Computed values

| Formula | Symmetry | Method | Result |
|---|---|---|---|
| YZr3 | Cmcm | r2SCAN | avg. Bader vol. (Y) 19.1 Å^3; avg. Bader vol. (Zr) 27.4 Å^3 |
| Sc₂Mg₂PtAuZn₂ | P4̄m2 | r2SCAN | avg. Bader vol. (Sc) 11.0 Å^3; avg. Bader vol. (Mg) 5.8 Å^3; avg. Bader vol. (Pt) 31.9 Å^3; avg. Bader vol. (Au) 31.4 Å^3; avg. Bader vol. (Zn) 21.2 Å^3 |
| Hf₂Co₃Zn | R3̄m | r2SCAN | avg. Bader vol. (Hf) 14.4 Å^3; avg. Bader vol. (Co) 14.3 Å^3; avg. Bader vol. (Zn) 14.2 Å^3 |
| LiMoO₂(AsO₄) | Pna2₁ | r2SCAN | avg. Bader vol. (Li) 2.9 Å^3; avg. Bader vol. (Mo) 9.0 Å^3; avg. Bader vol. (As) 7.7 Å^3; avg. Bader vol. (O) 13.9 Å^3 |
| CaAu₄Zn₆ | P6̄m2 | r2SCAN | avg. Bader vol. (Ca) 14.5 Å^3; avg. Bader vol. (Au) 24.2 Å^3; avg. Bader vol. (Zn) 14.0 Å^3 |
| Rb(O₂)F₂ | P1̄ | r²SCAN+rVV10 | avg. Bader vol. (Rb) 25.7 Å^3; avg. Bader vol. (O) 12.7 Å^3; avg. Bader vol. (F) 17.0 Å^3 |
| OsPS | P2₁/c | r2SCAN | avg. Bader vol. (Os) 15.2 Å^3; avg. Bader vol. (P) 14.7 Å^3; avg. Bader vol. (S) 15.7 Å^3 |
| ordered Ba₀.₃Ca₀.₇ | C2/m | r2SCAN | avg. Bader vol. (Ba) 46.6 Å^3; avg. Bader vol. (Ca) 50.3 Å^3 |
| PdV₂S₄ | P1̄ | r2SCAN | avg. Bader vol. (Pd) 16.4 Å^3; avg. Bader vol. (V) 9.3 Å^3; avg. Bader vol. (S) 21.5 Å^3 |
| Ba₃Cu₆Ga₅ | Immm | r2SCAN | avg. Bader vol. (Ba) 26.6 Å^3; avg. Bader vol. (Cu) 16.2 Å^3; avg. Bader vol. (Ga) 22.2 Å^3 |
| ordered Sr₂Sb₀.₅As₀.₅ | P4/mmm | r²SCAN+rVV10 | avg. Bader vol. (Sr) 24.2 Å^3; avg. Bader vol. (Sb) 66.8 Å^3; avg. Bader vol. (As) 54.9 Å^3 |
| AsP₂ | C2/m | r²SCAN+rVV10 | avg. Bader vol. (As) 26.9 Å^3; avg. Bader vol. (P) 21.0 Å^3 |
| La₂PdPtAu | P2₁/m | r2SCAN | avg. Bader vol. (La) 22.4 Å^3; avg. Bader vol. (Pd) 20.9 Å^3; avg. Bader vol. (Pt) 25.4 Å^3; avg. Bader vol. (Au) 29.7 Å^3 |
| Cu₄ZnSn | F4̄3m | r2SCAN | avg. Bader vol. (Cu) 12.5 Å^3; avg. Bader vol. (Zn) 13.4 Å^3; avg. Bader vol. (Sn) 19.0 Å^3 |
| Fr₂TcCl₆ | Fm3̄m | r²SCAN+rVV10 | avg. Bader vol. (Fr) 39.2 Å^3; avg. Bader vol. (Tc) 12.3 Å^3; avg. Bader vol. (Cl) 30.3 Å^3 |
| Fe4RhIr3 | Pmmm | r2SCAN | avg. Bader vol. (Fe) 9.4 Å^3; avg. Bader vol. (Rh) 15.9 Å^3; avg. Bader vol. (Ir) 17.8 Å^3 |